Computed values

DFT-r2SCAN gives oxygen-site nitrogen (N_O) (next to 2 Ti) in Ti3SiO8 (P-4m2, no. 115) (1/16 substitution) a net magnetic moment of the simulation cell (spin only) of 1 μB and a highest spin magnetic moment among all atomic sites of 0.603 μB.